Simulation summary

[HSE12s] CoPtNiSi3 (R3m), neutral antisite Pt on the Ni sublattice, cell size N_atoms = 24: electronic DOS in a window of about ±0.4 eV centered on the Fermi energy = 0.358 states/eV per atom
[HSE06+D3(BJ)] Hf2VS3Se3 (P1), neutral vacant Hf site (next to 3 S and 3 Se), cell size N_atoms = 36: electronic DOS in a window of about ±0.4 eV centered on the Fermi energy = 0.113 states/eV per atom, net μ_spin per cell = 0.001 Bohr magnetons, maximum local spin moment = 1.059 Bohr magnetons
[HSE06] Sr3Pd7Si2 (C2/m), neutral interstitial Sr, cell size N_atoms = 36: electronic DOS in a window of about ±0.4 eV centered on the Fermi energy = 0.307 states/eV per atom
[r²SCAN] Y4SiGeS2 (I-4m2), As-for-Ge substitution, on 1 of 4 sublattice sites: electronic DOS in a window of about ±0.4 eV centered on the Fermi energy = 0.155 states/eV per atom
[r²SCAN] Zr5Pb3Se (P6_3/mcm): electronic DOS in a window of about ±0.4 eV centered on the Fermi energy = 0.474 states/eV per atom
[r²SCAN] Ti2TaAg3Al6 (I4mm), neutral antisite Ti on the Ta sublattice, cell size N_atoms = 48: electronic DOS in a window of about ±0.4 eV centered on the Fermi energy = 0.603 states/eV per atom
[PBEsol] Pt2Al (Fm-3m): electronic DOS in a window of about ±0.4 eV centered on the Fermi energy = 0.296 states/eV per atom
[OFR2] Fe6Ga2N (P4/mmm), S substituting for N, 1 in 4: electronic DOS in a window of about ±0.4 eV centered on the Fermi energy = 0.727 states/eV per atom, DOS spin polarization near E_F = -25.05 %, net μ_spin per cell = 53.73 Bohr magnetons, maximum local spin moment = 2.530 Bohr magnetons
[HSE06] Au4SnSiSb2 (Imma): electronic DOS in a window of about ±0.4 eV centered on the Fermi energy = 0.366 states/eV per atom
[LDA] Sc4PdNi2Cu (R-3m), neutral vacant Pd site, cell size N_atoms = 32: electronic DOS in a window of about ±0.4 eV centered on the Fermi energy = 0.785 states/eV per atom
[PBEsol] Ba3Ti2MoO9 (P-3m1), neutral vacant Ti site, cell size N_atoms = 30: electronic DOS in a window of about ±0.4 eV centered on the Fermi energy = 0.002 states/eV per atom
[LDA] Cs2AgPbCl6 (I4/m): electronic DOS in a window of about ±0.4 eV centered on the Fermi energy = 0.171 states/eV per atom
[HSE03] SrIrZnSn (R3m), Pb substituting for Sn, 1 in 8: electronic DOS in a window of about ±0.4 eV centered on the Fermi energy = 0.369 states/eV per atom
[vdW-DF-cx] Sr3Ta2TiO9 (P-3m1), neutral vacant Ta site, cell size N_atoms = 30: electronic DOS in a window of about ±0.4 eV centered on the Fermi energy = 0.420 states/eV per atom
[v2-sregTM] AlB2-type HfB2, Cu-for-Hf substitution, on 1 of 8 sublattice sites: electronic DOS in a window of about ±0.4 eV centered on the Fermi energy = 0.150 states/eV per atom
[r²SCAN+SOC] TaIrSi (Pnma): electronic DOS in a window of about ±0.4 eV centered on the Fermi energy = 0.273 states/eV per atom
[r²SCAN+rVV10] NbC (P-6m2): electronic DOS in a window of about ±0.4 eV centered on the Fermi energy = 0.716 states/eV per atom
[HSE06] MgCuO2 (Cmme), neutral vacant O site (6-fold site), cell size N_atoms = 32: electronic DOS in a window of about ±0.4 eV centered on the Fermi energy = 0.172 states/eV per atom
[PBEsol] PtZn7 (Fm-3m), Ni-for-Pt substitution, on 1 of 4 sublattice sites: electronic DOS in a window of about ±0.4 eV centered on the Fermi energy = 0.251 states/eV per atom
[r²SCAN] Mn2CoPdNi4 (Pmmm), Ru-for-Co substitution, on 1 of 4 sublattice sites: electronic DOS in a window of about ±0.4 eV centered on the Fermi energy = 0.698 states/eV per atom, DOS spin polarization near E_F = -23.88 %, net μ_spin per cell = 46.36 Bohr magnetons, maximum local spin moment = 3.737 Bohr magnetons
[HSE06] Ti7CuAl6 (P2/m), neutral interstitial O, cell size N_atoms = 28: electronic DOS in a window of about ±0.4 eV centered on the Fermi energy = 0.582 states/eV per atom
[PBEsol] Ca4Zn2Al (R-3m): electronic DOS in a window of about ±0.4 eV centered on the Fermi energy = 0.673 states/eV per atom
[HSE06] Ga5Al3N6As2 (P3m1), neutral As-on-Ga antisite (site 5 of 5), 48-atom cell: electronic DOS in a window of about ±0.4 eV centered on the Fermi energy = 0.057 states/eV per atom
[vdW-DF-C09] Zr8Al2C3N3 (P-3m1), neutral vacant Al site, cell size N_atoms = 48: electronic DOS in a window of about ±0.4 eV centered on the Fermi energy = 0.358 states/eV per atom
[LDA] AuAl (Pnma), Ga substituting for Au, 25% Ga (remark: doubtful: the cells may differ in a second way, such as a distortion that only some of them made, so their differences needn't come from the stated change): electronic DOS in a window of about ±0.4 eV centered on the Fermi energy = 0.271 states/eV per atom
[PBEsol] Ba4N2F (R-3m): electronic DOS in a window of about ±0.4 eV centered on the Fermi energy = 0.287 states/eV per atom
[rev-vdW-DF2] Pd9AuSn2 (P4/mmm): electronic DOS in a window of about ±0.4 eV centered on the Fermi energy = 0.814 states/eV per atom
[PBEsol] Nb8RuAl3C4 (Imm2), neutral C vacancy (site 2 of 2), 32-atom cell: electronic DOS in a window of about ±0.4 eV centered on the Fermi energy = 0.513 states/eV per atom
[PBEsol] Mn3Fe3CoPt (Pmm2), neutral antisite Pt on the Co sublattice, cell size N_atoms = 32 (remark: doubtful): electronic DOS in a window of about ±0.4 eV centered on the Fermi energy = 0.965 states/eV per atom, DOS spin polarization near E_F = -19.91 %, net μ_spin per cell = 5.906 Bohr magnetons, maximum local spin moment = 2.586 Bohr magnetons
[TM] ScIn (P4/mmm), neutral antisite Sc on the In sublattice, cell size N_atoms = 32: electronic DOS in a window of about ±0.4 eV centered on the Fermi energy = 0.935 states/eV per atom
[PBEsol] Pd12In3Sb (P4/mmm), neutral vacant In site (site 2 of 2), cell size N_atoms = 32: electronic DOS in a window of about ±0.4 eV centered on the Fermi energy = 0.748 states/eV per atom
[SG4] Ca2RuZn3 (R-3m), La-for-Ca substitution, on 1 of 8 sublattice sites: electronic DOS in a window of about ±0.4 eV centered on the Fermi energy = 0.541 states/eV per atom